With PET-MAD-S 1.6 (machine-learned potential), we obtain for a sheet of HfSnS4 (remark: without LO-TO splitting) a highest zone-center phonon frequency of 343 cm⁻¹.

Calculations on tetragonal Fe6CoPt (P4/mmm, tetragonal) ((001)-plane biaxial strain: +0.5%) with GGA-PBE yield a net magnetic moment of 2.27 μB per atom.

Calculations on orthorhombic Fe3MnNi2B6 (Amm2, orthorhombic) with MACE-MPA-0 (machine-learned potential) yield a bulk modulus of 218 GPa.

Calculations on ThCr2Si2-type BaPd2As2 with PET-MAD-S 1.6 (machine-learned potential) yield a volume of 21.3 Å³ per atom.